We ran r2SCAN+rVV10 on Re5 adsorbed on single-layer 1T-PtSe2 (most stable flat-lying geometry) (remark: the flat form isn't level) and found that its shortest Re-Re distance within the cluster is 2.26 Å, its shortest distance to a surface Se atom is 2.38 Å, its net Bader charge on the cluster is 1.35 e, its net Hirshfeld spin moment on the cluster is 2.1 μB and its adhesion energy against the free cluster frozen in this shape (positive if bound) is 6.73 eV. We ran r2SCAN+rVV10 on Re_3 on clean monoclinic HfO2(-111) (most stable flat-lying geometry) (remark: the flat form isn't level) and found that its shortest Re-Re distance within the cluster is 2.22 Å, its shortest distance to a surface O atom is 2.00 Å, its net Bader charge on the cluster is 0.38 e, its net Hirshfeld spin moment on the cluster is 0.8 μB and its adhesion energy against the free cluster frozen in this shape (positive if bound) is 6.66 eV. We ran r2SCAN+rVV10 on a 5-atom Re cluster on the bare TaC(100) surface (most stable flat-lying geometry) and found that its shortest Re-Re distance within the cluster is 2.42 Å, its shortest distance to a surface C atom is 1.96 Å, its net Bader charge on the cluster is -0.28 e, its net Hirshfeld spin moment on the cluster is 1.2 μB and its adhesion energy against the free cluster frozen in this shape (positive if bound) is 17.38 eV. When a 4-atom rhenium nucleus on clean θ-TaN(0001) (Ta-terminated) (energetically preferred 3D or upright adsorption geometry) is calculated with PBEsol, the shortest Re-Re distance within the cluster is 2.37 Å, the shortest distance to a surface Ta atom is 2.57 Å, the net Bader charge on the cluster is -1.61 e, the net Hirshfeld spin moment on the cluster is 0.0 μB and the adhesion energy against the free cluster frozen in this shape (positive if bound) is 16.78 eV.